PBEsol run on InGa4As2Sb3 (R3m), +1.5% uniaxial strain along [0001] (remark: without LO-TO splitting) finished: highest zone-center phonon = 245 cm⁻¹
PBEsol run on orthorhombic CaS₂ (calcium sulfide) (Immm) finished: formation energy = -1.34 eV per atom
r2SCAN run on rhombohedral Be₃Zn₂O₅ (beryllium zinc oxide) (R3m) finished: electron effective mass = 0.57 electron masses
r2SCAN+D3(BJ) run on trigonal SnHf₂S₃Se₃ (P3m1), +1.5% isotropic strain within the (0001) plane finished: lattice constant a = 3.757 Å, lattice constant c = 18.02 Å, density = 6.099 g/cm³, mean distance to the nearest neighbour = 2.621 Å, shortest distance from S to its first shell of neighbours = 2.556 Å, longest distance from S to its first shell of neighbours = 2.597 Å
PBEsol+D3(BJ) run on rhombohedral Mg₂In₂O₅ (magnesium indium oxide) (R3m), +3% axial strain in the [0001] direction finished: volume = 13.2 Å³ per atom
r2SCAN run on monoclinic Al₂Cu₂SeS₃ (C2) finished: volume = 19.1 Å³ per atom
LDA run on tetragonal BaNiZnAs₂ (barium nickel zinc arsenide) (I4̄m2) finished: calculated band gap = 0.00 eV
PBEsol run on Ba2Ga2Al2Se3S5 (P1) finished: electron effective mass = 0.36 electron masses
r2SCAN run on orthorhombic Ca₂CdO₃ (calcium cadmium oxide) (Immm) finished: electron effective mass = 0.42 electron masses
PBEsol run on NaCdBi (F-43m) finished: lowest optical phonon at the zone centre (negative if imaginary) = 94.93 cm⁻¹
r2SCAN+rVV10 run on rhombohedral Nb₂Mn₃Si (niobium manganese silicide) (R3̄m) finished: density of states within about 0.2 eV of the Fermi level = 0.805 states/eV per atom, spin polarisation near the Fermi level = 4.53 %, largest spin moment on one atom = 1.853 μB
rVV10 run on triclinic Sb₃AsO₄F₄ (P1) (remark: doubtful) finished: electron effective mass = 0.71 electron masses